With PBEsol (partly with r2SCAN force constants) + T-matrix and Boltzmann transport, we obtain for tungsten on the silicon site in 4H-silicon carbide (1×10²⁰ cm⁻³ defects of charge +2 on quasi-cubic Si sites of the 4H lattice, ignoring scattering by free carriers) (remark: the same calculation in r2SCAN missed its lab check on dopants that give free carriers; the defect's scattering is probably a little low; from a small supercell, whose images affect the defect strongly) an avg. phonon-defect relaxation rate 1/τ_def (f = 2 THz) of 5.0 ns⁻¹, an avg. phonon-defect relaxation rate 1/τ_def (f = 3 THz) of 120 ns⁻¹, an avg. phonon-defect relaxation rate 1/τ_def (f = 4 THz) of 590 ns⁻¹, an avg. phonon-defect relaxation rate 1/τ_def (f = 6 THz) of 120 ns⁻¹, an avg. phonon-defect relaxation rate 1/τ_def (f = 8 THz) of 90 ns⁻¹ and an avg. phonon-defect relaxation rate 1/τ_def (f = 12 THz) of 96 ns⁻¹.
Calculations on interstitial F in alpha-Al2O3 (R-3c) (charge -1, no free-carrier scattering, 1e20 defects/cm³) with r2SCAN + T-matrix and Boltzmann transport (remark: this method missed its lab check on dopants that give free carriers; the defect's scattering is probably a little low) yield an avg. phonon-defect relaxation rate 1/τ_def (f = 2 THz) of 0.54 ns⁻¹, an avg. phonon-defect relaxation rate 1/τ_def (f = 3 THz) of 2.9 ns⁻¹, an avg. phonon-defect relaxation rate 1/τ_def (f = 4 THz) of 12 ns⁻¹, an avg. phonon-defect relaxation rate 1/τ_def (f = 6 THz) of 140 ns⁻¹, an avg. phonon-defect relaxation rate 1/τ_def (f = 8 THz) of 110 ns⁻¹ and an avg. phonon-defect relaxation rate 1/τ_def (f = 12 THz) of 150 ns⁻¹.
Calculations on a substitutional bismuth dopant in diamond cubic silicon (No. 227) (charge state +1, free-carrier scattering neglected, defect concentration 1 × 10²⁰ cm⁻³) with HSE06 (partly with r2SCAN force constants) + T-matrix and Boltzmann transport (remark: the same calculation in r2SCAN missed its lab check on dopants that give free carriers; from a small supercell, whose images affect the defect strongly) yield an avg. phonon-defect relaxation rate 1/τ_def (f = 1 THz) of 1.8 ns⁻¹, an avg. phonon-defect relaxation rate 1/τ_def (f = 1.5 THz) of 24 ns⁻¹, an avg. phonon-defect relaxation rate 1/τ_def (f = 2 THz) of 740 ns⁻¹, an avg. phonon-defect relaxation rate 1/τ_def (f = 3 THz) of 59 ns⁻¹, an avg. phonon-defect relaxation rate 1/τ_def (f = 4 THz) of 71 ns⁻¹ and an avg. phonon-defect relaxation rate 1/τ_def (f = 6 THz) of 84 ns⁻¹.
Calculations on interstitial Fe in BN (F-43m) (charge +2, no free-carrier scattering, 1e20 defects/cm³) with HSE06 (partly with r2SCAN force constants) + T-matrix and Boltzmann transport (remark: the same calculation in r2SCAN missed its lab check on dopants that give free carriers; the defect's scattering is probably a little low; from a small supercell, whose images affect the defect strongly; rough, as a distortion around the defect is nearly unstable) yield an avg. phonon-defect relaxation rate 1/τ_def (f = 3 THz) of 210 ns⁻¹, an avg. phonon-defect relaxation rate 1/τ_def (f = 4 THz) of 700 ns⁻¹, an avg. phonon-defect relaxation rate 1/τ_def (f = 6 THz) of 120 ns⁻¹, an avg. phonon-defect relaxation rate 1/τ_def (f = 8 THz) of 77 ns⁻¹, an avg. phonon-defect relaxation rate 1/τ_def (f = 12 THz) of 270 ns⁻¹ and an avg. phonon-defect relaxation rate 1/τ_def (f = 16 THz) of 190 ns⁻¹.
Calculations on B on Zn's site in ZnInGaO4 (R3m) (ordered model, charge +1, no free-carrier scattering, 1e20 defects/cm³) with HSE06 (partly with r2SCAN force constants) + T-matrix and Boltzmann transport (remark: the same calculation in r2SCAN missed its lab check on dopants that give free carriers; the defect's scattering is probably a little low; the real, disordered material conducts heat much less well) yield an avg. phonon-defect relaxation rate 1/τ_def (f = 0.5 THz) of 0.053 ns⁻¹, an avg. phonon-defect relaxation rate 1/τ_def (f = 1 THz) of 1.1 ns⁻¹, an avg. phonon-defect relaxation rate 1/τ_def (f = 1.5 THz) of 9.6 ns⁻¹, an avg. phonon-defect relaxation rate 1/τ_def (f = 2 THz) of 110 ns⁻¹, an avg. phonon-defect relaxation rate 1/τ_def (f = 3 THz) of 76 ns⁻¹ and an avg. phonon-defect relaxation rate 1/τ_def (f = 4 THz) of 99 ns⁻¹.
Calculations on yttrium on the gallium site in wurtzite gallium nitride (neutral, defect concentration 1 × 10²⁰ cm⁻³) with r2SCAN + T-matrix and Boltzmann transport (remark: this method missed its lab check) yield an avg. phonon-defect relaxation rate 1/τ_def (f = 1 THz) of 0.19 ns⁻¹, an avg. phonon-defect relaxation rate 1/τ_def (f = 1.5 THz) of 1.1 ns⁻¹, an avg. phonon-defect relaxation rate 1/τ_def (f = 2 THz) of 4.8 ns⁻¹, an avg. phonon-defect relaxation rate 1/τ_def (f = 3 THz) of 92 ns⁻¹, an avg. phonon-defect relaxation rate 1/τ_def (f = 4 THz) of 85 ns⁻¹ and an avg. phonon-defect relaxation rate 1/τ_def (f = 6 THz) of 27 ns⁻¹.
With PBEsol (partly with r2SCAN force constants) + T-matrix and Boltzmann transport, we obtain for W on B's site in zinc-blende BP (F-43m) (charge -1, no free-carrier scattering, 1e20 defects/cm³) (remark: the same calculation in r2SCAN missed its lab check on dopants that give free carriers; from a small supercell, whose images affect the defect strongly) an avg. phonon-defect relaxation rate 1/τ_def (f = 1.5 THz) of 2.3 ns⁻¹, an avg. phonon-defect relaxation rate 1/τ_def (f = 2 THz) of 14 ns⁻¹, an avg. phonon-defect relaxation rate 1/τ_def (f = 3 THz) of 1000 ns⁻¹, an avg. phonon-defect relaxation rate 1/τ_def (f = 4 THz) of 79 ns⁻¹, an avg. phonon-defect relaxation rate 1/τ_def (f = 6 THz) of 130 ns⁻¹ and an avg. phonon-defect relaxation rate 1/τ_def (f = 8 THz) of 160 ns⁻¹.
With PBEsol (partly with r2SCAN force constants) + T-matrix and Boltzmann transport, we obtain for carbon on the gallium site in zinc-blende gallium antimonide (No. 216) (charge state +1, free-carrier scattering neglected, defect concentration 1 × 10²⁰ cm⁻³) (remark: the same calculation in r2SCAN missed its lab check on dopants that give free carriers; the defect's scattering is probably a little low; the host's gap nearly or wholly closes in this functional; sensitive to a small gap between the defect's levels) an avg. phonon-defect relaxation rate 1/τ_def (f = 0.5 THz) of 0.032 ns⁻¹, an avg. phonon-defect relaxation rate 1/τ_def (f = 1 THz) of 1.3 ns⁻¹, an avg. phonon-defect relaxation rate 1/τ_def (f = 1.5 THz) of 33 ns⁻¹, an avg. phonon-defect relaxation rate 1/τ_def (f = 2 THz) of 69 ns⁻¹ and an avg. phonon-defect relaxation rate 1/τ_def (f = 3 THz) of 3.6 ns⁻¹.